DFT results

HfCl4 adsorbed on aminated m-HfO2(001) (3.8 μ-NH2 and 3.8 μ-OH per nm²) (1.06 nm² cell) was studied in ωB97M-V//r2SCAN+rVV10 (remark: not checked against measurements; the slab has a lower form), where its molecular ΔE_ads (negative for binding) equals -2.60 eV.